| Formula | Space group | System | Method | Result |
|---|---|---|---|---|
| KBi5Nb4O18 | Cm | - | r2SCAN+rVV10 | volume per atom 13.6 Å^3/atom |
| Pt5CdP | P4/mmm, No. 123 | (001) surface | r2SCAN | workfunction 5.39 eV |